AgZn2GaO4 in I-42m, tetragonal was studied in SevenNet-0 (machine-learned potential) (remark: without LO-TO splitting), where its highest zone-center phonon frequency equals 601 cm-1.

Within r²SCAN, LaNiSb in P63/mmc is found to have a density of states within about 0.2 eV of the Fermi level of 0.425 states/eV per atom.

In the lab, BaAg2SiS4 (I-42m) shows a band gap of 2.2 eV (tetragonal). Within DSH, BaAg2SiS4 in I-42m, tetragonal is found to have a theoretical band gap of 2.67 eV.

Within HISS, IrSn in Pnma, orthorhombic (fixed IrGe cell) is found to have a density of states within about 0.4 eV of the Fermi level of 0.329 states/eV per atom.

Si7C in Pmm2, orthorhombic (-2.4% axial strain in the [010] direction) was studied in PET-MAD-S 1.6 (machine-learned potential), where its energy relative to the unstrained cell equals 6.107 meV/atom and its uniaxial stress, positive in tension equals -4.628 GPa.

HgMgS2 in P3m1, trigonal was studied in LDA, where its bulk modulus equals 63 GPa.

Sc4GaN5 in Immm, orthorhombic was studied in PBEsol (remark: without LO-TO splitting), where its highest zone-center phonon frequency equals 659 cm-1.

Mg4SSeTe2 in P3m1 was studied in MACE-MPA-0 (machine-learned potential), where its volume equals 29.7 Å³/atom.